Computed values

Pd8GaSb2 [C2/m] by r²SCAN -> mean Bader basin volume (Pd) 16.7 Å³, mean Bader basin volume (Ga) 11.7 Å³, mean Bader basin volume (Sb) 17.1 Å³
La2YC6 [C2/m] by r²SCAN -> absorption of a small sphere in water (400 to 700 nm) 61 μm²/μm³, absorption of a small sphere in water (700 to 1350 nm) 4.3 μm²/μm³
V2Pd2Pt [Cmmm] by r²SCAN -> formation energy -0.37 eV/atom
CsZn2In2F7 [R32] by r²SCAN -> formation energy -2.36 eV/atom
Sc4Co3Zn [P4/mmm] by r²SCAN -> elastic constant (C11) 178 GPa, elastic constant (C12) 48.6 GPa, elastic constant (C13) 54.3 GPa, elastic constant (C33) 159 GPa, elastic constant (C44) 61.4 GPa, elastic constant (C66) 60.4 GPa
Rb2GeOSeS [C2/m] by r2SCAN+rVV10 -> hole mass (along b) 2.0 m_e, hole mass (at 18° from c) 4.1 m_e, hole mass (at 18° from the normal to the bc plane) 9.2 m_e
Ag3ReBr8 [C222] by r2SCAN+rVV10 -> mean Bader basin volume (Ag) 19.2 Å³, mean Bader basin volume (Re) 14.8 Å³, mean Bader basin volume (Br) 32.5 Å³
Cd2CoNpO6 [P21/c] by r2SCAN+U -> electron mass (at 20° from a) 5.2 m_e, electron mass (at 20° from the normal to the ab plane) 7.9 m_e, electron mass (along b) 16 m_e
TaIr4Al5 [P4/mmm] by r²SCAN (remark: metallic, and in good metals electrons carry most of the heat) -> bulk over shear modulus 1.76, longitudinal sound speed 5.56 km/s, transverse sound speed 3.16 km/s, mean sound speed 3.51 km/s, Debye temperature 434 K, minimum lattice thermal conductivity 1.1 W/(m K)
Na2BiScS4 [P2/m] by r²SCAN -> volume 22.1 Å³/atom
Sr5(BO3)3Cl [C2221] by r²SCAN -> electron density of states mass 0.57 m_e, effective density of conduction states at 300 K 1.1e+19 per cm³, distance to the next conduction band 0.93 eV, hole mass 3.6 m_e, hole density of states mass 5.4 m_e, effective density of valence states at 300 K 3.2e+20 per cm³
MgPdGa [Pnma] by r²SCAN -> interband ε2 (3 eV) 8.8, interband ε2 (5 eV) 5.3